Calculated properties

| crystal | space group | functional | computed E_gap [eV] |
|---|---|---|---|
| Mg₂S₂TeZn | Cmc2₁ | DFT-PBEsol | 2.46 |
| ordered In₂S₀.₅Se₁.₅Te | R3m | HSE06+D3(BJ) | 0.00 |
| Ti3As4 | Pnma | hybrid DFT (HSE06) | 0.00 |
| BiCu₂LiS₄ | I4̄2m | r2SCAN+SOC | 0.00 |